Computed values

Pd₆Ac₂Si [Fm-3m] / DFT (r2SCAN) / bulk modulus B 115 GPa
WBeO₄ [I-4] / r²SCAN+rVV10 / magnetic moment per atom 0.0 μB per atom